DFT results

[DFT-r2SCAN] In3AlO6 in R-3, R3 order with 12% unlike pairs (remark: doubtful: it includes the strain energy of another functional's geometry): energy per atom referenced to the R3-ordered phase with 50% unlike pairs = 24.87 meV per atom